| formula | space group | method | result |
|---|---|---|---|
| NaMgScCl6 | P-31c | r2SCAN+rVV10 | unsigned quadrupole coupling constant (QCC) of Mg 0.218 MHz; highest pure quadrupole resonance frequency of magnesium 0.065 MHz; EFG tensor eigenvalue V_zz for Sc 0.26 ×10²¹ V/m²; Sc quadrupolar asymmetry parameter η_Q 0.00; unsigned quadrupole coupling constant (QCC) of Sc 1.41 MHz; highest pure quadrupole resonance frequency of scandium 0.302 MHz |
| C18H14O2S2 | P-1 | r2SCAN+rVV10 | unsigned quadrupole coupling constant (QCC) of S 27.0 MHz; highest pure quadrupole resonance frequency of sulfur 14.5 MHz |
| Hf2Co3Ga4 | Fmmm | r2SCAN | unsigned quadrupole coupling constant (QCC) of Ga 25.7 MHz; highest pure quadrupole resonance frequency of gallium 13.5 MHz |
| Cs3NaZn2F8 | P-3m1 | r2SCAN | unsigned quadrupole coupling constant (QCC) of Zn 10.4 MHz; highest pure quadrupole resonance frequency of zinc 3.13 MHz |
| Ba2MnS3F2 | Pnma | r2SCAN | unsigned quadrupole coupling constant (QCC) of Mn 45.1 MHz; highest pure quadrupole resonance frequency of manganese 13.2 MHz; EFG tensor eigenvalue V_zz for F 0.168 ×10²¹ V/m²; F quadrupolar asymmetry parameter η_Q 0.44 |
| SrLa2SnN4 | Cmcm | r2SCAN | unsigned quadrupole coupling constant (QCC) of La 38.1 MHz; highest pure quadrupole resonance frequency of lanthanum 8.17 MHz; EFG tensor eigenvalue V_zz for Sn -12.5 ×10²¹ V/m²; Sn quadrupolar asymmetry parameter η_Q 0.34 |
| CaAg5Zn2 | Immm | r2SCAN | unsigned quadrupole coupling constant (QCC) of Zn 8.30 MHz; highest pure quadrupole resonance frequency of zinc 2.28 MHz |
| LaNiCu2 | Cmcm | r2SCAN | unsigned quadrupole coupling constant (QCC) of Ni 32.2 MHz; highest pure quadrupole resonance frequency of nickel 16.1 MHz; EFG tensor eigenvalue V_zz for Cu 4.28 ×10²¹ V/m²; Cu quadrupolar asymmetry parameter η_Q 0.14; unsigned quadrupole coupling constant (QCC) of Cu 22.8 MHz; highest pure quadrupole resonance frequency of copper 11.4 MHz |
| BaMg2InSn | P4/nmm | r2SCAN | unsigned quadrupole coupling constant (QCC) of In 267 MHz; highest pure quadrupole resonance frequency of indium 44.4 MHz; EFG tensor eigenvalue V_zz for Sn 1.80 ×10²¹ V/m²; Sn quadrupolar asymmetry parameter η_Q 0.00 |
| BaSr2F8 | Immm | r2SCAN | unsigned quadrupole coupling constant (QCC) of Sr 22.6 MHz; highest pure quadrupole resonance frequency of strontium 3.76 MHz |
| SrPdZn2Ga | Imm2 | r2SCAN | unsigned quadrupole coupling constant (QCC) of Pd 105 MHz; highest pure quadrupole resonance frequency of palladium 31.4 MHz; EFG tensor eigenvalue V_zz for Ga 2.16 ×10²¹ V/m²; Ga quadrupolar asymmetry parameter η_Q 0.16; unsigned quadrupole coupling constant (QCC) of Ga 8.94 MHz; highest pure quadrupole resonance frequency of gallium 4.49 MHz |
| TaNbGaB | P-3m1 | r2SCAN | unsigned quadrupole coupling constant (QCC) of Nb 29.7 MHz; highest pure quadrupole resonance frequency of niobium 4.95 MHz; EFG tensor eigenvalue V_zz for Ga -13.6 ×10²¹ V/m²; Ga quadrupolar asymmetry parameter η_Q 0.00; unsigned quadrupole coupling constant (QCC) of Ga 56.1 MHz; highest pure quadrupole resonance frequency of gallium 28.0 MHz |
| RbTlHfBr6 | P-31c | r2SCAN+rVV10 | unsigned quadrupole coupling constant (QCC) of Br 107 MHz; highest pure quadrupole resonance frequency of bromine 55.8 MHz |
| CaMnP2 | Pnma | r2SCAN | unsigned quadrupole coupling constant (QCC) of Mn 20.6 MHz; highest pure quadrupole resonance frequency of manganese 6.16 MHz |
| Li2SrPbO4 | I-42m | r2SCAN | unsigned quadrupole coupling constant (QCC) of O 7.03 MHz; highest pure quadrupole resonance frequency of oxygen 2.11 MHz |
| SrGa2Sn2 | I4/mmm | r2SCAN | unsigned quadrupole coupling constant (QCC) of Ga 22.8 MHz; highest pure quadrupole resonance frequency of gallium 11.4 MHz; EFG tensor eigenvalue V_zz for Sn -16.9 ×10²¹ V/m²; Sn quadrupolar asymmetry parameter η_Q 0.00 |
| Sr3InN | Pm-3m | r2SCAN+rVV10 | unsigned quadrupole coupling constant (QCC) of In 225 MHz; highest pure quadrupole resonance frequency of indium 37.5 MHz; EFG tensor eigenvalue V_zz for N -0.82 ×10²¹ V/m²; N quadrupolar asymmetry parameter η_Q 0.00; unsigned quadrupole coupling constant (QCC) of N 0.403 MHz; highest pure quadrupole resonance frequency of nitrogen 0.302 MHz |
| NaLi2GdBi2 | P-3m1 | r2SCAN | unsigned quadrupole coupling constant (QCC) of Li 0.046 MHz; highest pure quadrupole resonance frequency of lithium 0.023 MHz; EFG tensor eigenvalue V_zz for Gd -1.36 ×10²¹ V/m²; Gd quadrupolar asymmetry parameter η_Q 0.07; unsigned quadrupole coupling constant (QCC) of Gd 41.7 MHz; highest pure quadrupole resonance frequency of gadolinium 20.9 MHz |
| Ti4AlGeC2 | P-6m2 | r2SCAN | unsigned quadrupole coupling constant (QCC) of Ge 105 MHz; highest pure quadrupole resonance frequency of germanium 17.4 MHz; EFG tensor eigenvalue V_zz for C 0.22 ×10²¹ V/m²; C quadrupolar asymmetry parameter η_Q 0.00 |
| Rb2CrAs2 | Ibam | r2SCAN+rVV10 | unsigned quadrupole coupling constant (QCC) of Cr 12.6 MHz; highest pure quadrupole resonance frequency of chromium 6.28 MHz; EFG tensor eigenvalue V_zz for As 9.47 ×10²¹ V/m²; As quadrupolar asymmetry parameter η_Q 0.40; unsigned quadrupole coupling constant (QCC) of As 71.2 MHz; highest pure quadrupole resonance frequency of arsenic 36.6 MHz |
| CuClF2 | P-1 | r2SCAN+rVV10 | unsigned quadrupole coupling constant (QCC) of Cl 111 MHz; highest pure quadrupole resonance frequency of chlorine 55.6 MHz |
| BaLuCo4O7 | Cc | r2SCAN+U | unsigned quadrupole coupling constant (QCC) of Lu 435 MHz; highest pure quadrupole resonance frequency of lutetium 88.6 MHz |
| CaCrP4O12 | C2/c | r2SCAN+U | unsigned quadrupole coupling constant (QCC) of Cr 22.8 MHz; highest pure quadrupole resonance frequency of chromium 11.4 MHz |
| HfZr2Ir2CuAl3 | Amm2 | r2SCAN | unsigned quadrupole coupling constant (QCC) of Zr 33.9 MHz; highest pure quadrupole resonance frequency of zirconium 10.1 MHz; EFG tensor eigenvalue V_zz for Cu 3.74 ×10²¹ V/m²; Cu quadrupolar asymmetry parameter η_Q 0.05; unsigned quadrupole coupling constant (QCC) of Cu 19.9 MHz; highest pure quadrupole resonance frequency of copper 9.95 MHz |
| HfNBr (hafnium nitride bromide) | Pmmn | r2SCAN+rVV10 | unsigned quadrupole coupling constant (QCC) of N 0.335 MHz; highest pure quadrupole resonance frequency of nitrogen 0.328 MHz; EFG tensor eigenvalue V_zz for Br -10.6 ×10²¹ V/m²; Br quadrupolar asymmetry parameter η_Q 0.20; unsigned quadrupole coupling constant (QCC) of Br 79.5 MHz; highest pure quadrupole resonance frequency of bromine 40.0 MHz |
| BaCuP | Cmcm | r2SCAN+rVV10 | unsigned quadrupole coupling constant (QCC) of Cu 51.8 MHz; highest pure quadrupole resonance frequency of copper 26.4 MHz; EFG tensor eigenvalue V_zz for P 0.63 ×10²¹ V/m²; P quadrupolar asymmetry parameter η_Q 0.36 |
| C4H12F10N2Th2 | P21/c | r2SCAN+rVV10 | unsigned quadrupole coupling constant (QCC) of Th 1202 MHz; highest pure quadrupole resonance frequency of thorium 345 MHz |
| Pd2ZnAl8 | C2/m | r2SCAN | unsigned quadrupole coupling constant (QCC) of Zn 8.26 MHz; highest pure quadrupole resonance frequency of zinc 2.44 MHz |
| Au8In2Bi | P-1 | r2SCAN | unsigned quadrupole coupling constant (QCC) of Bi 238 MHz; highest pure quadrupole resonance frequency of bismuth 36.5 MHz |
| LaRhPdIn2 | P4/nmm | r2SCAN | unsigned quadrupole coupling constant (QCC) of Pd 17.8 MHz; highest pure quadrupole resonance frequency of palladium 5.34 MHz; EFG tensor eigenvalue V_zz for Rh 3.66 ×10²¹ V/m²; Rh quadrupolar asymmetry parameter η_Q 0.00 |
| Co4ZnGe6 | I-42m | r2SCAN | unsigned quadrupole coupling constant (QCC) of Zn 14.0 MHz; highest pure quadrupole resonance frequency of zinc 4.20 MHz |
| Mn2Pd9As | P4/mmm | r2SCAN | unsigned quadrupole coupling constant (QCC) of As 8.44 MHz; highest pure quadrupole resonance frequency of arsenic 4.22 MHz |